Calculated properties

With r2SCAN, we obtain for monoclinic Ga10O19Si2 (space group Pm, No. 6) a self-trapped hole (STH) level above Ev of 2.28 eV and a self-trapping energy of the hole polaron of 0.962 eV.
With r2SCAN+rVV10, we obtain for 1:2 ordered perovskite Ba3MgNb2O9 a compression modulus of 147 GPa.
Calculations on RbKTe2 (space group Pmc21) with r2SCAN+rVV10 yield a crystal density of 4.28 g/cc, a signed distance to the hull of all other phases (positive above) of 6 meV atom⁻¹ and a crystal binding energy relative to isolated atoms of 2.71 eV atom⁻¹.
With r2SCAN, we obtain for cubic ScNb3N4 (scandium niobium nitride) (space group Pm-3m, No. 221) an E_form of -1.41 eV atom⁻¹.
With RPBE, we obtain for the (0001) face of Ni3Ti-type Pd3Zr an adsorption energy of atomic hydrogen at the GGA-RPBE level of -0.41 eV.
Calculations on the (101) surface of ZrWSi (space group Pnma) with PBEsol yield a surface energy γ of 2.52 J m⁻².
Calculations on In4Sb3As (space group I-42m) with r2SCAN+rVV10 yield a modulus of rigidity (G) of 24 GPa and a Young's modulus of elasticity of 61 GPa.
Calculations on rhombohedral V2Ru3Ge2 (vanadium ruthenium germanide) (space group R3m, No. 160) with r2SCAN yield a calculated band gap Eg of 0.06 eV.
Calculations on FeHg7As8P8 (space group P1) with r2SCAN+rVV10 yield a compression modulus of 37 GPa.
Calculations on the (100) face of orthorhombic CdGaSSb (space group Pmn2_1, No. 31) with r2SCAN+rVV10 yield a surface energy γ of 0.58 J m⁻².
Calculations on orthorhombic intermetallic MnPd2 (space group Pnma, No. 62) with r2SCAN yield an equilibrium crystal shape (ECS) elongation of 1.01, a Wulff shape flatness of 1.01, an area fraction of the dominant facet family in the Wulff shape of 31 %, a Wulff-averaged surface energy of 1.633 J m⁻², a nanoparticle formation energy (size 5 nm) of -0.261 eV atom⁻¹ and an ECS sphericity of 0.94.
Calculations on monoclinic AsSbSe3 (space group P2_1/c, No. 14) with HSE06+D3 yield a net magnetization of 0.00 Bohr magnetons per atom.